Simulation summary

compound & space group & case & functional & shortest H-Cu interatomic distance [angstrom] \\
\hline
Cu & Fm-3m & pair of substitutional cobalt (replacing copper) and interstitial hydrogen atoms, separated by 1.63 Å, 3 host atoms adjacent to both, 3 Cu around H, 108-site supercell & r²SCAN & 1.64 \\